cadmium chromium selenide spinel; SCAN; ΔE<sub>f</sub>: -0.81 eV per atom
RhCeAs (Pnma, orthorhombic); HSE06+D3; ΔE<sub>f</sub>: -1.38 eV per atom
half-Heusler titanium nickel tin (F-43m, cubic); r2SCAN+D3; ΔE<sub>f</sub>: -0.59 eV per atom
AlHfAu<sub>2</sub> (Fm-3m, cubic); PET-MAD (a learned potential that was trained on r2SCAN), at its own relaxed structure and not DFT's; ΔE<sub>f</sub>: -0.51 eV per atom